First-principles data

* a-InGaZnO4 obtained at a quenching rate of 270 K ps⁻¹, In atom (neighbours O at 2.09, 2.12, 2.13, 2.22, 2.41 and 2.56 Å; nearest metal Zn at 3.19 Å; 3.37 Å from the defect) at an O vacancy (charge +2; the missing O was bonded to 1 In, 1 Ga and 2 Zn; nearest metals Zn at 1.6 Å, In at 2.3 Å, Zn at 2.3 Å, Ga at 2.7 Å and In at 3.4 Å): LAK on r2SCAN geometries (remark: such values missed their lab check, which had only other elements; a learned potential made the glass) nuclear quadrupole interaction constant C_Q(¹¹⁵In) -187 MHz, EFG asymmetry parameter η 0.76
* SiMe2Cl2 adsorbed on α-quartz SiO2(0001) with 9.7 geminal silanols per nm², adsorbed without dissociation, 0.70/nm²: r2SCAN+rVV10 total Bader charge summed over the adsorbate atoms, net of nuclear charge 0.01 e, change in vacuum level on adsorption -0.48 eV